Calculated properties

When the (10-11) surface plane of V<sub>7</sub>Co<sub>6</sub> (space group R-3m) (4.0-Å-thick slab) is calculated with HSE06 hybrid DFT, the workfunction is 3.94 eV.
We ran r2SCAN meta-GGA on Ni<sub>6</sub>ZnGe (space group P4/mmm) and found that its density of states N(E) averaged over approximately E<sub>F</sub> ± 0.4 eV is 0.693 states/eV per atom, its degree of spin polarisation around E<sub>F</sub> is -47.93 % and its max. atomic spin moment m<sub>s</sub> is 0.343 μ_B.
We ran DFT (PBEsol) on HfZr<sub>3</sub>Nb (space group P-1) and found that its bulk modulus B is 106 GPa.
When Ga<sub>3</sub>Al<sub>2</sub>AsP<sub>3</sub>Sb (space group C2) is calculated with HSE06 hybrid DFT, the average distance d<sub>avg</sub> from P to the 4 nearest atoms is 2.393 Å and the average distance d<sub>avg</sub> from As to the 4 nearest atoms is 2.464 Å.
We ran PET-OMat-S (machine-learned potential) on Cu<sub>2</sub>MnSiS<sub>4</sub> (space group I-42m) and found that its heat of formation is -0.53 eV/atom.
We ran r2SCAN meta-GGA on the (111) surface plane of Sc<sub>6</sub>Ga<sub>2</sub>N (space group Fm-3m) (20.1-Å-thick slab) and found that its theoretical energy band gap is 0.00 eV.
We ran PET-MAD-S 1.6 (machine-learned potential) on the (101) surface plane of Ba<sub>3</sub>Ca<sub>4</sub> (space group I4/mmm) (9.2-Å-thick slab) and found that its surface energy σ is 0.42 J/m^2.
When a neutral Na-site vacancy in a sheet of Na<sub>2</sub>PdCl<sub>6</sub> (cell size N<sub>atoms</sub> = 36) is calculated with r2SCAN meta-GGA, the distance between the outermost atomic planes is 2.806 Å, the average outward displacement of the defect's nearest neighbors is -0.041 Å and the largest displacement magnitude among host-lattice atoms is 0.206 Å.
We ran r2SCAN meta-GGA on the (110) surface plane of Sc<sub>2</sub>HfCu (space group P4/mmm) (8.9-Å-thick slab) and found that its density of states N(E) averaged over approximately E<sub>F</sub> ± 0.2 eV is 1.124 states/eV per atom.
We ran HSE06 hybrid DFT on the (100) surface plane of Pd<sub>3</sub>Bi (space group Pmma) (11.7-Å-thick slab) and found that its density of states N(E) averaged over approximately E<sub>F</sub> ± 0.2 eV is 0.374 states/eV per atom.
When a neutral Ta-site vacancy (site 1 of 3) in Ta<sub>5</sub>CN<sub>4</sub> (space group P-6m2) (cell size N<sub>atoms</sub> = 40) is calculated with r2SCAN meta-GGA, the density of states N(E) averaged over approximately E<sub>F</sub> ± 0.4 eV is 0.247 states/eV per atom.
We ran HSE06 hybrid DFT on a neutral O vacancy (site 2 of 4) in RbEuS2O8 (space group C2/c) (48-atom cell, from the pure elements) (remark: doubtful: it includes the strain energy of another functional's geometry) and found that its formation enthalpy is 3.96 eV.
When La<sub>2</sub>AgSi<sub>3</sub> (space group P-6m2) is calculated with OFR2, the density of states N(E) averaged over approximately E<sub>F</sub> ± 0.4 eV is 0.524 states/eV per atom.
We ran DFT (PBEsol) on the (110) surface plane of MgTiCuIn (space group P4mm) (4.3-Å-thick slab) and found that its surface energy σ is 1.18 J/m^2.
We ran SevenNet-l3i5+D3(BJ) (machine-learned potential) on Cd<sub>4</sub>OS<sub>3</sub> (space group Pmn2<sub>1</sub>) and found that its volume per atom is 22.7 Å^3/atom.
When a La-for-Sr substitution (site 1 of 2) in Sr<sub>2</sub>CuO<sub>2</sub>ClBr (space group I4mm) (substituted fraction x = 1/10) is calculated with SCAN+rVV10, the density of states N(E) averaged over approximately E<sub>F</sub> ± 0.4 eV is 0.102 states/eV per atom.
When the (11-20) surface plane of LiAuH<sub>2</sub> (space group R-3m) (11.0-Å-thick slab) is calculated with r2SCAN meta-GGA, the EA is 3.66 eV.
When the (110) surface plane of ZrAu<sub>2</sub>Ga (space group Fm-3m) (9.3-Å-thick slab) is calculated with HSE06 hybrid DFT, the density of states N(E) averaged over approximately E<sub>F</sub> ± 0.2 eV is 0.554 states/eV per atom.
We ran DFT (PBEsol) on LaAgSeTe (space group P21/c) and found that its heat of formation is -1.22 eV/atom.
We ran DFT (PBEsol) on a Cu-for-Zn substitution in Zn<sub>2</sub>AlNO<sub>2</sub> (space group Cmc2<sub>1</sub>) (substituted fraction x = 1/12) and found that its theoretical width of the largest electronic gap close to E<sub>F</sub> is 1.009 eV and its theoretical energy separation between the highest filled and lowest empty states is 0.096 eV.
We ran GFN1-xTB (tight binding) on TaW<sub>3</sub>S<sub>7</sub>Se (space group Cm) and found that its density of states N(E) averaged over approximately E<sub>F</sub> ± 0.4 eV is 0.385 states/eV per atom.
When a Sb-for-Bi substitution in Zr<sub>6</sub>FeBi<sub>2</sub> (space group P31m) (substituted fraction x = 1/6) is calculated with OFR2 (remark: doubtful: the cells may differ in a second way, such as a distortion that only some of them made, so their differences needn't come from the stated change), the density of states N(E) averaged over approximately E<sub>F</sub> ± 0.4 eV is 0.936 states/eV per atom.
When a Ge-for-In substitution (site 1 of 4) in ordered InP<sub>0.875</sub>As<sub>0.125</sub> (space group Pmmm) (substituted fraction x = 1/16) is calculated with DFT (PBEsol), the substitution energy E<sub>sub</sub> is 0.19 eV.
When LaMnFeSi<sub>2</sub> (space group I-4m2) is calculated with r2SCAN meta-GGA, the degree of spin polarisation around E<sub>F</sub> is -33.10 % and the max. atomic spin moment m<sub>s</sub> is 3.437 μ_B.